Within SOGGA, the (001) surface of ThPt2 (I4/mmm) (14.3 Å film) is found to have a density of states within about 0.2 eV of the Fermi energy of 0.335 states/eV per atom. The (101) surface of VW4Si3 (I4/mcm) (10.7 Å film) was studied in r2SCAN+SOC, where its density of states within about 0.2 eV of the Fermi energy equals 0.685 states/eV per atom. A (110) slab of B2 VTc (6.3 Å film) was studied in DFT-PBEsol, where its density of states within about 0.2 eV of the Fermi energy equals 0.942 states/eV per atom. Co1 Pt2 Rh6 (No. 12) was studied in r2SCAN+rVV10, where its density of states within about 0.2 eV of the Fermi energy equals 1.224 states/eV per atom, its spin polarization near the Fermi level equals 7.08 % and its largest atomic spin magnetic moment equals 2.298 Bohr magnetons. An atomically thin sheet of Hf2 S8 Ta1 Zr1 (No. 12) (1 layer) was studied in rVV10, where its density of states within about 0.2 eV of the Fermi energy equals 0.411 states/eV per atom. Within HSE12, a (001) slab of N3 Ti2 Zr2 (No. 12) (10.2 Å film) is found to have a density of states within about 0.2 eV of the Fermi energy of 0.230 states/eV per atom. Within HISS, a (001) slab of Fe3 Pt4 Ti2 (No. 12) (23.0 Å film) is found to have a density of states within about 0.2 eV of the Fermi energy of 0.314 states/eV per atom, a spin polarization near the Fermi level of 2.10 % and a largest atomic spin magnetic moment of 3.572 Bohr magnetons. Within DFT-r2SCAN, a (010) slab of Au1 Bi4 Pd1 (No. 14) (13.6 Å film) is found to have a density of states within about 0.2 eV of the Fermi energy of 0.404 states/eV per atom. The (0001) surface of Pd3AuSb8 (R-3) (7.5 Å film) was studied in DFT-HSE06, where its density of states within about 0.2 eV of the Fermi energy equals 0.525 states/eV per atom. A (100) slab of Ga1 Ni1 Zr4 (No. 97) (13.3 Å film) was studied in OFR2, where its density of states within about 0.2 eV of the Fermi energy equals 1.245 states/eV per atom. Within DFT-r2SCAN, the (001) surface of PdAu3In (Cmcm) (7.9 Å film) is found to have a density of states within about 0.2 eV of the Fermi energy of 0.323 states/eV per atom. A (100) slab of Mo1 Rh2 (No. 62) (9.4 Å film) was studied in DFT (LDA), where its density of states within about 0.2 eV of the Fermi energy equals 1.048 states/eV per atom. A thin (10-10)-oriented layer of Cu1 Mg5 (about 9 Å thick ({11-20} on the underlying hexagonal axes)) was studied in DFT-HSE06, where its density of states within about 0.2 eV of the Fermi energy equals 0.365 states/eV per atom. Within DFT-PBEsol, a (100) slab of As1 S1 Zr1 (No. 71) (8.9 Å film) is found to have a density of states within about 0.2 eV of the Fermi energy of 0.130 states/eV per atom. The (0001) surface of Ti4Al3 (P63/m) (9.0 Å film) was studied in DFT-r2SCAN, where its density of states within about 0.2 eV of the Fermi energy equals 0.991 states/eV per atom. The (110) surface of Ge2SbTe4 (C2/m) (11.6 Å film) was studied in DFT (LDA), where its density of states within about 0.2 eV of the Fermi energy equals 0.316 states/eV per atom. A (11-20) slab of In1 Pd2 Ti1 (No. 194) (8.7 Å film) was studied in DFT (LDA), where its density of states within about 0.2 eV of the Fermi energy equals 0.797 states/eV per atom. A thin (101)-oriented layer of Au1 Ta1 (about 12 Å thick ({111} on the underlying cubic axes), with Zr for the outermost Ta) was studied in DFT-HSE06, where its density of states within about 0.2 eV of the Fermi energy equals 0.548 states/eV per atom. Within DFT (LDA), Ag5 Cu2 (No. 12) is found to have a density of states within about 0.2 eV of the Fermi energy of 0.265 states/eV per atom. Within DFT-r2SCAN, the (10-10) surface of Cu3Sn (P63/mmc) (4.8 Å film) (remark: doubtful) is found to have a density of states within about 0.2 eV of the Fermi energy of 0.359 states/eV per atom. TiHfCN (P4/mmm) was studied in DFT-r2SCAN, where its density of states within about 0.2 eV of the Fermi energy equals 0.275 states/eV per atom and its Fermi-surface average of v_F equals 7.153 10⁵ m/s. Within r2SCAN+SOC, Cu1 In1 Sc1 (No. 194) is found to have a density of states within about 0.2 eV of the Fermi energy of 0.694 states/eV per atom. Within DFT-r2SCAN, a (0001) slab of B1 La2 Pd6 (No. 164) (5.3 Å film) is found to have a density of states within about 0.2 eV of the Fermi energy of 0.337 states/eV per atom. The (11-20) surface of ScNbC2 (P63/mmc) (8.0 Å film) was studied in BLYP, where its density of states within about 0.2 eV of the Fermi energy equals 0.513 states/eV per atom.